DFT results

Task: estimate the HSE06-D3(BJ)//r²SCAN+rVV10 result for the etch step Cl2(g) → Cl (on a further Si) + Cl (on a further Si), with the surface's Si-Si and Si-Si parted, and Si-F formed (the first reaction of Cl2 near the Si-Si back bond of (*Si)SiF3; once the site has reacted with 2 F2) on slab of Si(111) whose top-layer atoms are each capped with one F (cell area 1.15 nm²) (remark: r2SCAN+rVV10 missed its lab check on barriers; an adsorbed atom starts beneath the surface; another bond may react more easily).
Answer: activation barrier (from the adsorbed state) 1.54 eV, transition-state energy (relative to the separated reactants) 1.34 eV and overall barrier (largest rise from any state to a later one) 1.54 eV

Task: estimate the RPBE//r²SCAN+rVV10 result for the etch step (*O)3SiF + CF2(g) → (*O)2SiF-CF2-*O (CF2 inserting into the Si-O back bond) on a-SiO$_{2}$ with 4.1 surface OH sites per nm² (pre-reaction Si–F 1.58 Å, Si–O 1.60/1.61/1.63 Å at the reacting Si, 1.60 Å bond cleaved, 1.45 nm² in-plane cell) (remark: r2SCAN+rVV10 missed its lab check on barriers; one patch of a glass that a learned potential made; one site of one small amorphous model; the reference surface relaxed to a lower form; the surface is metastable, as it has a lower form).
Answer: activation barrier (from the adsorbed state) 0.70 eV, transition-state energy (relative to the separated reactants) 0.91 eV, reverse barrier 0.88 eV and overall barrier (largest rise from any state to a later one) 0.91 eV

Task: estimate the RPBE//r²SCAN+rVV10 result for the etch step (*Ge)SiCl3 + Cl(g) → *Ge• + SiCl4(g) (Cl• breaking the last Si-Ge back bond, from the Si side; once the site has reacted with 2 Cl2) on Si0.5Ge0.5(100)-(2×1), with one Cl on each dimer atom (at a site where one Si atom starts bonded to Cl at 2.07, Cl at 2.07, Cl at 2.09, Cl at 2.68, Ge at 2.55 Å, 1.22 nm² cell) (remark: r2SCAN+rVV10 missed its lab check on barriers; includes the strain of a crowded layer; one random arrangement of the alloy; semilocal DFT tends to lower or remove radicals' barriers).
Answer: activation barrier (from the adsorbed state) 0.45 eV

Task: estimate the rev-vdW-DF2//r²SCAN+rVV10 result for the etch step (*Ge)2(*GeH)Ge(OH) + H2O(g) → (*Ge)(*GeH)Ge(OH)2 + *GeH (H2O breaking the Ge-Ge back bond) on (100)-oriented germanium (2×1 surface, 1 OH + 1 H on each dimer, all OH on one side of the dimer row) (Ge site (starting bonds O 1.80, Ge 2.44, Ge 2.45, Ge 2.52 Å) whose 2.45 Å bond is broken, cell area 1.28 nm²) (remark: r2SCAN+rVV10 missed its lab check on barriers).
Answer: activation barrier (from the adsorbed state) 1.60 eV, transition-state energy (relative to the separated reactants) 0.90 eV and reverse barrier 0.70 eV

Task: estimate the r²SCAN+rVV10 result for the reaction (O)2AlMe* + H2O → (O)2Al(OH)* + CH4 (co-reactant's ligand exchange; following O-H* + AlMe3 → O-AlMe2* + CH4 and then O-H* + O-AlMe2* → (O)2AlMe* + CH4; the grafted Al is bonded to two O and one OH of the surface) on OH-terminated α-Al$_{2}$O$_{3}$(0001) with a bridging-OH coverage of 15.3 per nm² (1.37 nm² supercell) (remark: this method missed its lab check on barriers).
Answer: activation barrier (from the adsorbed state) 1.12 eV, transition-state energy (relative to the separated reactants) 0.42 eV and reverse barrier (from the adsorbed products) 2.17 eV

Q: What does RPBE//r²SCAN+rVV10 give for the reaction N-H* + In(acac)3 → N-In(acac)2* + Hacac (first ligand exchange) on β-Si$_{3}$N$_{4}$(0001) terminated with 6.0 NH$_{2}$ and 6.0 NH groups per nm² (cell area 1.50 nm²) (remark: r2SCAN+rVV10 missed its lab check on barriers; a higher saddle may lie on the way; no saddle was found)?
A: The activation barrier (from the adsorbed state) is 0.38 eV and the overall barrier (largest rise from any state to a later one, desorption included) is 2.23 eV.